P<sub>2</sub>VW [P-3m1] / DFT (r2SCAN) / density of states within about 0.2 eV of the Fermi energy 0.431 states/eV per atom / average electron speed at the Fermi level 4.182 10⁵ m/s / direction-averaged Drude plasma frequency 4.196 eV / unscreened plasma energy in the basal plane 3.823 eV / Drude plasma energy ħω_p along the c axis 4.858 eV / ⟨ρλ⟩ (orientational average) 13.24 10⁻¹⁶ Ω m²